DFT results

| Formula | Space group | Functional | Remark | Result |
|---|---|---|---|---|
| C16H4Br4N4 | P-1, triclinic | r2SCAN+D3(BJ)-ATM | doubtful | me* 2.81 m_0 |
| C4H12Br2CuN20 | P4nc, tetragonal | r2SCAN-L | - | magnetization M 0.03 μB per atom |
| BaPt2Sb2 | I4/mmm, tetragonal | r2SCAN | - | formation energy per atom -0.81 eV per atom |
| Cs2CdF4 | I4/mmm | HSE06 | - | V/N 21.6 Å³ per atom |